Simulation summary

## the reaction Ni(cyclo[CCHCHCHCH])(Cp)* → Ni(Cp)* + cyclo[CCHCHCHCH]* on Al-terminated Ni2Al3(10-11)
harmonic transition-state theory on optB88-vdW//rev-vdW-DF2 results
remark: the same calculation in rev-vdW-DF2 missed its lab check on barriers; the barrier may be too low, as DFT didn't follow the whole path
log10 of the forward rate constant in s⁻¹ (200 °C): 11.1
log10 of the forward rate constant in s⁻¹ (300 °C): 11.6
log10 of the forward rate constant in s⁻¹ (400 °C): 11.9
log10 of the backward rate constant in s⁻¹ (300 °C, per site at unit coverages): 4.9